{"formula": "Ag3Au3O4", "sg": "R-3m, rhombohedral", "case": "+3.6% [0001] uniaxial strain, lateral dimensions fixed", "xc": "MACE-MPA-0 (machine-learned potential)", "strain energy E_s [meV atom⁻¹]": 3.727, "axial stress under uniaxial loading (tensile positive) [GPa]": 1.795}
{"formula": "Ba2PtCu", "sg": "R3m, rhombohedral", "case": "-2.25% biaxial strain parallel to (0001), zero out-of-plane strain", "xc": "PET-OMat-S (machine-learned potential)", "strain energy E_s [meV atom⁻¹]": 9.020, "average of the two in-plane principal stresses (tension taken as positive) [GPa]": -1.757}
{"formula": "Cd3ZnS3Te", "sg": "P3m1, trigonal", "case": "+2% [11-20] uniaxial strain, lateral dimensions fixed", "xc": "PBEsol", "strain energy E_s [meV atom⁻¹]": 1.809, "axial stress under uniaxial loading (tensile positive) [GPa]": 1.433}
{"formula": "W2MoS2Se2Te2", "sg": "P3m1, trigonal", "case": "+3% biaxial strain parallel to (0001), zero out-of-plane strain", "xc": "r2SCAN+D3(BJ)", "strain energy E_s [meV atom⁻¹]": 25.66, "average of the two in-plane principal stresses (tension taken as positive) [GPa]": 6.011}